| formula | space group | system | method | remark | result |
|---|---|---|---|---|---|
| ZrSi2 | Cmcm | Cd migration by the vacancy mechanism, on Si's site, paired with a vacancy of Si, axes c < a < b, rich limits set by the pure elements or spontaneous vacancies, ignoring other compounds | PBEsol on r2SCAN geometries | the same calculation in r2SCAN missed its lab check; diffusion in real samples may be far faster | Zr-rich activation energy for diffusion via equilibrium vacancies 1.31 eV; Si-rich activation energy for diffusion via equilibrium vacancies 2.45 eV |
| clean GaN(10-10) | - | band of the antisymmetric Ga-N stretch of N bonded to three Ga and Si (mixed with the Ga-N stretch of N bonded to two C and Ga; the lower in wavenumber of 2 such; one mode per cell) at the reacting site after the step SiMe3(NMe2) → SiMe3* + NMe2*, supercell cross-section 1.0 nm² | r2SCAN+rVV10 | the product may have lower forms | harmonic frequency ω 539 1/cm |
| AlN | - | Hf_Al-S_N pair, charge 0, spin 1, about C3v symmetry, nucleus: N with 3 Al at 1.84 to 1.86 Å and 1 Hf at 2.10 Å, 2.1 Å from the atom with the most spin, mean of 3 alike | HSE06 | - | smallest-magnitude principal value of the ¹⁴N hyperfine tensor 0.94 MHz; ¹⁴N A-tensor eigenvalue of intermediate magnitude -2.39 MHz; ¹⁴N HFC tensor principal value of greatest magnitude -2.64 MHz; part of the ¹⁴N hyperfine constant a_iso due to core-electron spin polarization -0.34 MHz |
| single interstitial Ti atom in a-Al2O3 | - | defect charge +4, EF at mid-gap, mean over cells (lowest-energy site in each) | r2SCAN+rVV10 on r2SCAN geometries | not checked against measurements; a learned potential made the glass | formation energy in the Ti-rich limit (bulk Ti reference) -0.74 eV; solution energy relative to a free Ti atom -5.62 eV |